cubic perovskite SrFeO₃, neutral iron vacancy defect, 35-atom cell / HISS / total magnetic moment per cell: 20 Bohr magnetons / largest atomic spin magnetic moment: 3.236 Bohr magnetons
TaNb₂Si₂ [P4/mbm], neutral niobium vacancy defect, 30-atom cell, from the pure elements / r2SCAN+D3(BJ)+SOC / formation energy: 2.85 eV